DFT results

compound; symmetry; theory; hole mass (harmonic mean over directions) [m_e]
ordered In0.5Ga0.5S; R3m, no. 160; LDA; 0.245
HfGeO4; P-421m, no. 113; PW91; 1.909